Calculated properties

formula  space group  theory  remark  ΔE_mix vs. P4/mbm V₂MoGe₂ and P4/mbm Zr₂MoGe₂ [meV atom⁻¹]
ZrVMoGe₂  Pmc2₁  LAK  doubtful: it includes the strain energy of another functional's geometry  69.89